Computed values

Calculations on the gas-phase dissociative ionization e⁻ + SiMe3(OPh) → SiMe3⁺ + OPh + 2 e⁻ with ωB97M-V//ωB97X-D3(BJ) (remark: not checked against measurements) yield a thermodynamic threshold energy at 0 K of 10.45 eV. Calculations on CHCHCHCHC on the N/Ti-terminated (100) surface of TiN with rev-vdW-DF2 yield a shortest C–N bond length between adsorbate and surface of 1.40 Å, a shortest C–Ti bond length between adsorbate and surface of 2.06 Å, a longest intra-adsorbate C-C bond length of 1.42 Å and a max. C-H bond length (adsorbate) of 1.10 Å. Calculations on AlB2-type hafnium diboride (P6/mmm) (r2SCAN structure) with r2SCAN + spin-orbit coupling + Boltzmann transport with a constant relaxation time (remark: the same calculation in r2SCAN missed its lab check on Hall coefficients for a constant mean free path) yield an ordinary R_H at 295 K (H ∥ a, low-field limit, negative if electron-like) of -22.3 ×10⁻¹⁰ m³/C, a weak-field ordinary Hall constant at 295 K for a c-axis field (positive if hole-like) of -12.9 ×10⁻¹⁰ m³/C and a directionally averaged low-field Hall coefficient R_0 at T = 295 K of -19.1 ×10⁻¹⁰ m³/C. Calculations on a Cl atom (bonded to Ta; Cl-Ta 2.35 Å) of intact adsorbed TaCl5 on OH-terminated amorphous InGaZnO4 (6.9 OH nm⁻²) (coverage 0.86 per nm²) with r2SCAN+rVV10 (remark: one small patch, and a learned potential made the glass; the surface is metastable, as it has a lower form; at best metastable, as a reacted form is lower; a bond of the surface opens) yield a height relative to the topmost heavy atom of the surface before adsorption of 3.4 Å. With r2SCAN+rVV10, we obtain for scandium-doped ZrO2 in the polar Pca2_1 phase, Sc on 12.5% of cation sites with compensating V_O on 3.12% of O sites (stress-free, one quasi-random Zr28Sc4O62 cell, uniform polarization reversal with oxygen crossing the cation planes, through Pbcm) (remark: this method missed its lab check; the polar phase is strongly distorted; real films switch at far lower fields) a theoretical intrinsic coercivity from the steepest slope of the polarization-reversal path, forward of 17.5 MV/cm and an intrinsic coercive field from max. dE/dP along the path, backward switching of 17.3 MV/cm. Calculations on gaseous tBu⁻ (anion of: tert-butyl radical) with ωB97M-V//ωB97X-D3(BJ) (remark: the ion is at best metastable) yield a spin multiplicity of the ground state of 1. With B3LYP-D4/C-PCM, we obtain for the first intermediate species in the splitting of the Ga–P linkage of GaCl2(H2O)–PH2 (a molecular cluster model of GaP) by H3PO4 attack in water (3 further explicit waters, etchant at 1 mol/L, a path on which the metal first binds the new group; at this point: with the bond whole and a new group other than water on the metal) a r(Ga–P_leaving) of 2.331 Å. With optB88-vdW//rev-vdW-DF2, we obtain for the reaction CH3NCCH2* → CH2CNCH2* + H* on Al-terminated RuAl(100) (remark: not checked against measurements) an energy of reaction with all species adsorbed separately of 0.14 eV. With DD-PBE0 on HSE06 geometries, we obtain for La on Hf's site next to a vacancy of O in monoclinic HfO2 (P21/c) (charge +2, spin 1/2, on the O site with 3 Hf at a mean 2.08 Å, about C1 symmetry, nucleus: La with 8 O at 2.22 to 3.26 Å, part of the defect, 3.26 Å from the atom with the most spin) a spin-up minus spin-down electron count in the atom's Voronoi cell of -0.004 electrons. With DD-PBE0, we obtain for one added water molecule (whole or as two hydroxyls) in amorphous In-Ga oxide (In:Ga = 1:2) (mean over sites beside voids, Fermi level at the conduction band minimum, against water vapour) (remark: a learned potential made the glass; not checked against measurements, and a related check on crystals missed; without dispersion) a formation energy (charge 0, as two hydroxyls) of -0.81 eV and a formation energy (charge 0, as a whole molecule) of 0.00 eV. Calculations on cleavage through a sheet of interstitial H in the (111) plane of Si (Fd-3m) (1.95 H per nm² or 1 per 4 primitive cells of the plane, neutral cell, cut between atomic planes 2.36 Å apart) with DFT (r2SCAN) (remark: may be of another magnetic state) yield a max. atomic magnetic moment (rigid opening displacement δ = 0.25 Å) of 0.10 μ_B, a max. atomic magnetic moment (rigid opening displacement δ = 0.45 Å) of 0.17 μ_B, a max. atomic magnetic moment (rigid opening displacement δ = 0.55 Å) of 0.19 μ_B, a max. atomic magnetic moment (rigid opening displacement δ = 0.65 Å) of 0.20 μ_B, a max. atomic magnetic moment (rigid opening displacement δ = 0.9 Å) of 0.21 μ_B and a max. atomic magnetic moment (rigid opening displacement δ = 1.4 Å) of 0.22 μ_B. With r2SCAN+rVV10, we obtain for one H2O molecule in methyl-terminated OSG (SiCOH) with Me/Si = 1.0 (Si22C22O33H66 cell) (at one cell's lowest site, centred 2.04 Å from the nearest atom of the undisturbed glass, closest contact H to O 1.90 Å, at rest) (remark: the glass is a bond-switching model) a molecular Bader charge of -0.02 e, a longest intramolecular bond length of 0.972 Å, a largest single-atom displacement of the glass network of 0.44 Å and a ΔE_strain of the amorphous host of 0.06 eV. Calculations on the reaction Si-N + H2O → Si-OH + H-N of one molecule with one Si-N bond in Si-rich hydrogenated amorphous silicon nitride (a-SiN:H, 13 at.% H, Si52N56H16 supercell) (at one 1.71 Å bond picked as typical, with the attacked Si bonded to 4 N, and the leaving N to 3 Si at angles of 105° and 117° to the bond, in the product) with r2SCAN+rVV10 (remark: the glass is a bond-switching model; other bonds change too; the attacked bond doesn't fully break) yield a net Bader charge of the silicon atom under attack of 3.12 e, a Bader effective charge of the departing N atom of -2.00 e, a Bader effective charge of the O atom originating from the molecule of -1.49 e and an atoms-in-molecules (AIM) net charge of the transferred hydrogen of 0.42 e. Calculations on the ligand transfer F* + Hacac → acac* + HF, which hands acac to a top Ga atom (originally bonded to 5 F) on GaF3(01-12) at its fivefold site (2.01 nm² cell) with r2SCAN+rVV10 yield a bond distance of the new O–Ga bond in the final state of 1.84 Å. With r2SCAN with HSE06 band edges, we obtain for lanthanum substituting for strontium in cubic perovskite strontium titanate (remark: a further charge may be stable; this method missed its lab check) a highest stable charge q of 1 e and a lowest stable charge state of 0.00 e. With DFT (r2SCAN), we obtain for tetragonal (P42/nmc) ZrO2 with Ge on 6.25% of the cation sites, the dopants occupying adjacent cation planes in turn, normal to the b axis of the polar phase (stress-free, Zr30Ge2O64 cell) (remark: not checked against measurements) a smallest pseudocubic lattice constant of 5.081 Å, an intermediate pseudocubic lattice constant of 5.084 Å and a largest of the three pseudocubic cell lengths of 5.201 Å. Calculations on the reaction O-H* + Hf(NMe2)4 → O-Hf(NMe2)3* + HNMe2 (first ligand exchange) on hydroxylated cubic bixbyite In2O3(111) with 3.4 bridging OH groups per nm² (1.78 nm² cell) with rev-vdW-DF2//r2SCAN+rVV10 (remark: r2SCAN+rVV10 missed its lab check on barriers; a barrierless path may exist; a lower path may exist) yield an activation barrier from the adsorbed state of 0.16 eV, an E_TS relative to separated reactants of -1.58 eV, a reverse barrier from the adsorbed products of 0.18 eV and an effective energy barrier including the desorption step (largest climb from any state to any later state) of 0.33 eV. Calculations on the Na–Zn pair (neutral atoms, isolated) (lowest electronic state found) with scalar-relativistic r2SCAN yield an E_HOMO at R = 1.6 Å of -2.87 eV, an E_HOMO at R = 1.8 Å of -2.85 eV, an E_HOMO at R = 2 Å of -2.86 eV, an E_HOMO at R = 2.2 Å of -2.88 eV, an E_HOMO at R = 2.4 Å of -2.92 eV and an E_HOMO at R = 2.6 Å of -2.97 eV. Calculations on SiH3Cl adsorbed on Ru(0001), with a quarter layer of O in hcp hollows (2×2) (coverage 0.99 per nm², reacted: split into SiHCl (on O and Ru) and 2 × H (on Ru), 2 Si-H bonds opened) with rev-vdW-DF2 (remark: not checked against measurements; other products may be lower) yield a reaction energy for chemisorption from the gas, with reaction at the surface (negative = exothermic) of -2.49 eV. With r2SCAN+rVV10, we obtain for an isolated slab with 8 metal-atom layers built from bulk P42/nmc ZrO2 in the (112) orientation (indexed on a 3.6 × 3.6 × 5.2 Å cell, with 1 HF taken up on each face per 37 Å² cell) (remark: not checked against measurements; it may have no barrier to the lower form; sensitive to the arrangement of H; only metastable; the k-mesh can miss a band edge) an E_ea relative to the bulk conduction-band edge (mean of both sides) of 4.06 eV. Calculations on calcium-doped Hf0.5Zr0.5O2 in the polar Pca2_1 phase, Ca on 3.12% of cation sites with compensating V_O on 1.56% of O sites ((001) film at +3% biaxial strain, one quasi-random Zr16Hf15CaO63 cell, uniform polarization reversal with the polar and spacer layers swapping roles) with r2SCAN+rVV10 (remark: not checked against measurements) yield an energy of the polarization-reversed state with respect to the starting state, for a fixed dopant arrangement of 4.9 meV per formula unit and a half the switched polarization along c of 37.4 μC/cm2. With LAK + Boltzmann transport with a constant mean free path, we obtain for La7Ni16 (I-42m) (r2SCAN structure) (remark: not checked against measurements) a relative resistivity change in a transverse magnetic field (orbital effect, averaged over three axes, B times mean free path of 100 T nm) of 3.9 %, a relative resistivity change in a transverse magnetic field (orbital effect, averaged over three axes, B times mean free path of 1000 T nm) of 97 %, an orbital LMR at B × MFP = 100 T nm (mean of three axes) of 2.0 % and an orbital LMR at B × MFP = 1000 T nm (mean of three axes) of 37 %. Calculations on an adlayer of cod on Rh(111) (1.57 nm² cell, cod: 1,5-cyclooctadiene) with rev-vdW-DF2 yield a surface work function at 0.6 adsorbates/nm² of 4.41 eV, an average QTAIM (Bader) charge per adsorbate at 0.6 nm⁻² of -0.02 e, a surface work function at 1.3 adsorbates/nm² of 3.82 eV, an average QTAIM (Bader) charge per adsorbate at 1.3 nm⁻² of -0.12 e, a surface work function at 1.9 adsorbates/nm² of 3.62 eV and an average QTAIM (Bader) charge per adsorbate at 1.9 nm⁻² of -0.22 e. With PBE0-D3(BJ)/SMD//B3LYP-D4, we obtain for Si–N bond cleavage in SiF3-N(SiH3)2 (a silicon nitride cluster model) by OH⁻ with N(CH3)4⁺ in aqueous solution (3 further explicit waters, etchant at 1 mol/L, its parts already together, associative path) (remark: this method missed its lab check) a Gibbs free energy of the reactant complex relative to the separated reactants at 25 °C of 23.2 kJ mol⁻¹, a G(adduct intermediate) − G(separated reactants) at 25 °C of -77.7 kJ mol⁻¹, a ΔG(TS2, Si–N cleavage + 2 H transfers) vs. separated reactants at 25 °C of -0.8 kJ mol⁻¹ and a relative Gibbs energy of the post-reaction complex (25 °C, separated reactants as zero) of -98.0 kJ mol⁻¹. With dielectric-dependent range-separated hybrid r2SCAN, we obtain for the cross-layer V_Se–C_Se complex in freestanding single-layer 2H-WSe2 (remark: a charge is only barely stable; such values missed their lab check) a transition level ε(1+/0) measured from the VBM of 0.08 eV, a donor ionization energy (1+/0) of 2.49 eV and a charge-state transition energy E(+1/0) on the absolute vacuum scale of -5.68 eV. Calculations on an adlayer of PF3 on Si-terminated PtSi(011) (axes b < a < c) (1.58 nm² cell) with rev-vdW-DF2 (remark: not checked against measurements) yield a mean energy of adsorption per adsorbed species at 0.6 nm⁻² (more negative = stronger binding, zero = unbound) of -0.45 eV and a mean energy of adsorption per adsorbed species at 5.1 nm⁻² (more negative = stronger binding, zero = unbound) of -0.55 eV. With RPBE, we obtain for Fe (Im-3m) (in shear on (110) along [1-10], other stresses relaxed) (remark: functionals differ widely for this metal) a true (Cauchy) shear stress when sheared by 17.5% of 6.72 GPa, a true (Cauchy) shear stress when sheared by 21% of 6.71 GPa, a true (Cauchy) shear stress when sheared by 24.5% of 6.77 GPa, a true (Cauchy) shear stress when sheared by 26.2% of 6.66 GPa and a true (Cauchy) shear stress when sheared by 28% of 6.38 GPa. Calculations on O atoms randomly occupying interstitial sites in tantalum (Ta) (Im-3m) (12.0 per 100 lattice sites) with DFT-PBEsol yield a crystallographic density D_x of 16.6 g cm⁻³ and a relative volume difference from the pristine crystal with the same number of sites (uncertain by 0.5 percentage points or more) of 4.6 %. Calculations on the dissociative attachment of a free electron to HfCl2Br2 (gas phase, products HfCl2Br⁻ and Br) with PBE0-D3(BJ)//ωB97X-D3(BJ) (remark: not checked against measurements) yield a thermodynamic threshold energy at 0 K of 3.30 eV. Calculations on La3Tl5 (Cmcm) (r2SCAN structure, axes b < a < c) with r2SCAN + Boltzmann transport with a constant mean free path (remark: this method missed its lab check; the bands' parts of the mean Hall coefficient nearly cancel, so unequal scattering could change even its sign) yield an ordinary R_H at 295 K (H ∥ a, low-field limit, negative if electron-like) of -6.21 ×10⁻¹⁰ m³/C, an ordinary low-field Hall coefficient R_H for B ∥ b at 295 K (negative for electrons) of -2.87 ×10⁻¹⁰ m³/C, a weak-field ordinary Hall constant at 295 K for a c-axis field (positive if hole-like) of -0.406 ×10⁻¹⁰ m³/C and a directionally averaged low-field Hall coefficient R_0 at T = 295 K of -3.16 ×10⁻¹⁰ m³/C. With DFT-PBEsol, we obtain for W at the coincidence boundary between Ru (0001) and 3C-SiC (111) terminated by Si (one solute atom per 0.76 nm², matched at 4:3 surface cells, rotated by 30°, SiC strained by 1.4% and 1.4%) (remark: not checked against measurements; an idealized interface, with no sites tried inside the SiC) a segregation energy at the preferred site with respect to the substitutional position in bulk Ru (negative = exothermic) of -0.38 eV. With HSE06-D3(BJ)//r2SCAN+rVV10, we obtain for the reaction O-H* + MoCl5 → O-MoCl4* + HCl at a full inhibitor layer of (3-aminopropyl)triethoxysilane (bound by APTES + H* → SiC7H18NO2* + C2H6O; 1.4 per nm²) on amorphous SiO2 surface with an OH density of 4.1 nm⁻² (1.45 nm² cell) (remark: not checked against measurements; one patch of a glass that a learned potential made; the slab has a lower form) a reaction energy from the separated reactants to the adsorbed products of -0.03 eV.